Q: What does r2SCAN give for Ho2Al3Ge4 [Cmce]?
A: The permittivity at 633 nm (ε1) is 0.99 and the permittivity at 633 nm (ε2) is 36.